DFT-HSE06 gives C2 Ga1 Hf4 In1 (P-6m2) a density of states within about 0.2 eV of the Fermi level of 0.215 states/eV per atom.